## YZr2Sn (space group P4/mmm)
DFT-r2SCAN results
net spin moment: 0.00 μB/atom

## CaGe7P10 (space group P1)
DFT-r2SCAN results
net spin moment: 0.00 μB/atom

## Ge7Nb10 (space group P-31m)
DFT-r2SCAN results
net spin moment: 0.00 μB/atom

## LaMoO5 (space group P21/c)
DFT-r2SCAN results
net spin moment: 0.00 μB/atom

## C2GaTi4 (space group P63/mmc)
DFT-r2SCAN results
net spin moment: 0.00 μB/atom

## AuTe4Y5 (space group I4/m)
DFT-r2SCAN results
net spin moment: 0.00 μB/atom

## Ir7Sn (space group Fm-3m)
DFT-r2SCAN results
net spin moment: 0.00 μB/atom

## NbS4Ta (space group Pm)
r2SCAN+D4 results
net spin moment: 0.00 μB/atom

## MgO10V4 (space group P21/m)
DFT-r2SCAN results
net spin moment: 0.00 μB/atom

## C-type lutetium oxide
DFT-r2SCAN results
net spin moment: 0.00 μB/atom

## TbCoO3 (space group Pnma)
DFT-r2SCAN results
remark: 4f moments left out
net spin moment: 0.00 μB/atom

## MgO4Zn3 (space group P-43m)
DFT-r2SCAN results
net spin moment: 0.00 μB/atom